RPBE-D3//r²SCAN+rVV10 gives aniline adsorbed on β-Si3N4(0001) with 6.0 F and 6.0 NH per nm² (coverage 0.67 per nm², intact) (remark: not checked against measurements) an adsorption energy (negative if bound) of -0.60 eV. RPBE//rev-vdW-DF2 predicts that Ru(acac)2(CO)2 adsorbed on Ru(10-15) (acac: acetylacetonate) (remark: the same calculation in rev-vdW-DF2 missed its lab check; some starts fell apart, so it may be short-lived) has an adsorption energy E_ads (negative = bound) of 0.25 eV and a formation energy ΔE_f with respect to solid ruthenium and gaseous CH4, H2O and H2 of 16.71 eV.